Calculated properties

According to r2SCAN, a LiNiSn(101) slab (Pnma, no. 62) (nonmagnetic calculation) has a workfunction of 3.29 eV.

At the r2SCAN+rVV10 level, the Cu interstitial in In4TeSe5 (Imma, no. 74) shows an E_b of one added Cu atom of -0.08 eV, a ΔV on adding one Cu atom of 4.4 Å³ and a change in total magnetization of the cell upon insertion of one Cu atom of 0.00 μB.

At the r2SCAN+rVV10 level, LaInAs2 (P3m1, no. 156) shows a shear modulus of 18 GPa and a modulus of elasticity in tension of 50 GPa.

According to HSE06 with spin-orbit coupling where it matters, at 300 K, SrSnN2 (I-42d, no. 122) has a m*_DOS,h (HSE06) of 1.33 m_e.

At the r2SCAN+rVV10 level, CaB2C2 (I4/mcm, no. 140) shows a shear modulus of 105 GPa and a modulus of elasticity in tension of 254 GPa.

According to r2SCAN+rVV10, CsRbAg (R3m) has a cell volume per atom of 65.2 Å3/atom.

At the HSE06 level, ZrSn2O6 (Pbcn) shows a calculated lowest direct bandgap of 4.32 eV and a calculated energy gap including spin-orbit interaction of 4.32 eV.

At the r2SCAN+rVV10 level, Ba7AgGa5Se15 (P31c, no. 159) shows a shear modulus of 15 GPa and a modulus of elasticity in tension of 40 GPa.

According to r2SCAN, MgIr3B4 (Cmcm, no. 63) has a net magnetic moment μ of 0.00 Bohr magnetons per atom.

At the r2SCAN level, LuPaO4 (I4_1/amd, no. 141) shows a net magnetic moment μ of 0.00 Bohr magnetons per atom.

According to HSE06, zinc aluminate spinel has a calculated lowest direct bandgap of 6.04 eV.

According to r2SCAN, a CoBO3(20-25) slab (R-3c, no. 167) (nonmagnetic calculation) (remark: may be polar) has a surface energy γ of 1.81 J/m².

According to r2SCAN, a RhTi2Se4(101) slab (C2/m, no. 12) has an E_ad (intact H2, r2SCAN) of -0.10 eV.

According to r2SCAN+rVV10, KPtGaSe4 (Pnma, no. 62) has a density of 5.38 g cm⁻³, an energy relative to competing phases of 130 meV atom⁻¹ and a crystal binding energy relative to isolated atoms of 3.69 eV/atom.

At the r2SCAN level, AlTi8Sn7F48 (P4/mmm, no. 123) shows a density of 2.94 g cm⁻³, an energy relative to competing phases of 101 meV atom⁻¹ and a crystal binding energy relative to isolated atoms of 4.83 eV/atom.

According to r2SCAN, SrLaY4O8 (Pmn2_1, no. 31) has a shear modulus of 67 GPa and a modulus of elasticity in tension of 169 GPa.